First-principles data

formula & space group & functional & result \\
\hline
ZnRhZrSc & P4mm, tetragonal & r²SCAN & interband part of Im ε(ω) at a photon energy of 3 eV 9.3; interband part of Im ε(ω) at a photon energy of 5 eV 9.4 \\
CuMnSrAs2 & I-4m2, tetragonal & r²SCAN & Sr 4d projected DOS at the Fermi level (states/eV per Sr atom) 0.13; Mn 3d projected DOS at the Fermi level (states/eV per Mn atom) 0.14; Cu 3d projected DOS at the Fermi level (states/eV per Cu atom) 0.10; As 4s projected DOS at the Fermi level (states/eV per As atom) 0.012; As 4p projected DOS at the Fermi level (states/eV per As atom) 0.32 \\
AlAsO4 & I-4, tetragonal & r²SCAN with spin–orbit coupling & spin-splitting energy ΔE (VB) 0.00 meV; conduction-electron spin splitting 0.00 meV \\
GaCuRh2 & P4/mmm, tetragonal & r²SCAN & elastic modulus c11 342 GPa; elastic modulus c12 118 GPa; elastic modulus c13 185 GPa; elastic modulus c33 277 GPa; elastic modulus c44 119 GPa; elastic modulus c66 33.5 GPa \\
Co4LaGe6 & I-42m, tetragonal & r²SCAN & absolute value of the nuclear quadrupole coupling constant of cobalt 31.0 MHz; highest nuclear quadrupole resonance frequency of cobalt 6.55 MHz \\
TiV2O4 & Fd-3m & r²SCAN+U & shear modulus of elasticity 67.7 GPa; Young's modulus (Y) 181 GPa; Poisson ratio 0.33; density ρ 4.59 g cm⁻³; bulk modulus 181 GPa; A^U 0.01 \\
GaPtMg6 & I4/mmm, tetragonal & r²SCAN & N(EF) including spin-orbit coupling 0.29 per eV per atom \\
Ca7Sn2GeN2 & Cmmm & r²SCAN & interband part of Im ε(ω) at a photon energy of 0.5 eV 14; interband part of Im ε(ω) at a photon energy of 0.75 eV 4.2; interband part of Im ε(ω) at a photon energy of 1 eV 4.8; interband part of Im ε(ω) at a photon energy of 1.25 eV 6.7; interband part of Im ε(ω) at a photon energy of 1.5 eV 15; interband part of Im ε(ω) at a photon energy of 2 eV 11 \\
InZn3Ag4Sr2 & P-4m2, tetragonal & r²SCAN & mean Bader basin volume V_Bader of Sr 20.1 Å³; mean Bader basin volume V_Bader of Ag 25.4 Å³; mean Bader basin volume V_Bader of Zn 19.4 Å³; mean Bader basin volume V_Bader of In 25.1 Å³ \\
Ag3PtSc4 & P4/mmm, tetragonal & r²SCAN & average net Bader charge per Sc atom 1.58 e; average net Bader charge per Pt atom -1.94 e; average net Bader charge per Ag atom -1.47 e \\
Pt6VSc & P4/mmm, tetragonal & r²SCAN & volume dependence of the magnetic moment, ∂ln m/∂ln V 1.66; bulk modulus 236 GPa \\
Cu10MgSr & Pmmm, orthorhombic & r²SCAN & ratio of absorption cross-section to particle volume for a small sphere suspended in water at wavelengths of 400 to 700 nm 24 μm²/μm³; ratio of absorption cross-section to particle volume for a small sphere suspended in water at wavelengths of 700 to 1350 nm 3.2 μm²/μm³ \\
V4Co2C & Fd-3m & r²SCAN & nearest-neighbour bond length d(V–C) 2.03 angstrom; nearest-neighbour bond length d(V–Co) 2.35 angstrom \\
PbC2O4 & P-1, triclinic & r²SCAN+rVV10 & elastic modulus c44 24.4 GPa; elastic modulus c55 21.5 GPa; elastic modulus c66 29.8 GPa; elastic modulus c14 -8.5 GPa; elastic modulus c15 2.8 GPa; elastic modulus c16 -7.5 GPa \\
BiInAu4 & Cmcm, orthorhombic & r²SCAN & interband part of Im ε(ω) at a photon energy of 3 eV 10; interband part of Im ε(ω) at a photon energy of 5 eV 5.2 \\
LiTlPuCl5 & C2/c & r²SCAN+U & Li-site Vzz 0.031 ×10²¹ V/m²; lithium electric field gradient (EFG) asymmetry parameter 0.46; absolute value of the nuclear quadrupole coupling constant of lithium 0.030 MHz; highest nuclear quadrupole resonance frequency of lithium 0.016 MHz; Tl-site Vzz 13.6 ×10²¹ V/m²; thallium electric field gradient (EFG) asymmetry parameter 0.17 \\